Simulation summary

With DFT (PBEsol), we obtain for InAu5 (space group P4/mmm) a density of states within about 0.2 eV of the Fermi level of 0.340 states/eV per atom, a Drude plasma energy (mean over directions) of 7.447 eV, a Drude plasma energy (in the basal plane) of 7.733 eV, a Drude plasma energy (along c) of 6.841 eV, a resistivity times mean free path, ρλ (mean over directions) of 9.875 10⁻¹⁶ Ω m² and a resistivity times mean free path, ρλ (in the basal plane) of 9.339 10⁻¹⁶ Ω m².

Calculations on Hg2BC2 (space group I4/mmm) with MS-B86bl yield a density of states within about 0.2 eV of the Fermi level of 0.252 states/eV per atom.